Calculated properties

Q: What does DFT (r2SCAN) give for one impact of a neutral 15 eV Ar atom on free monolayer of h-BN (incident along the normal, aimed at a point 0.1 Å from the highest B atom, on a line that passes 0.10 Å from B at the top and 1.38 Å from N at the top, slab at 0 K, at the moment of the greatest force on the projectile) (remark: not checked against measurements; one trajectory, not a mean)?
A: The potential energy relative to the slab at rest and the projectile at infinity is 8.72 eV.

Task: estimate the BEEF-vdW on rev-vdW-DF2 geometries result for an ordered monolayer of the alkyne C10H18 (R-C≡CH → RCC* + ½ H2, R = octyl) on bare (111)-oriented aluminum surface (areal density 3.63 nm⁻², 1-molecule supercell) (remark: not checked against measurements).
Answer: bare-substrate work function 4.29 eV

Q: What does r2SCAN molecular dynamics give for the recoil ejection of N from the surface of bare tetragonal W2N(001), of the β-Mo2N type (topmost N, bonded to 5 W atoms of the slab, initial velocity along the outward normal, 1.46 nm² supercell, T = 0 K) (remark: not checked against measurements)?
A: The estimated residual outward kinetic energy of N after escape, for a recoil energy of 8.519 eV is 0.22 eV and the estimated residual outward kinetic energy of N after escape, for a recoil energy of 11.73 eV is 3.49 eV.

Task: estimate the hybrid DFT (HSE06) result for oxygen vacancy with 2 incorporated hydrogen atoms near the interface of monoclinic HfO$_2$(001) on amorphous SiO$_2$ (within non-crystalline SiO$_2$, 6.2 Å from interface no. 1) (remark: one site in one model; not checked against measurements).
Answer: binding energy (positive if bound) relative to 2 separate atoms of interstitial H 3.2 Å into the amorphous SiO2 (Fermi level at the CBM of monoclinic HfO2) 0.46 eV